formula; symmetry; functional; refractive index at long wavelengths; electronic permittivity; refractive index at 589 nm; birefringence at long wavelengths; birefringence at 589 nm; Abbe number
C14H10Ag2N2O9; C2/c; r2SCAN+rVV10 shifted to the HSE06 gap; 1.86; 3.46; 1.92; 0.320; 0.345; 18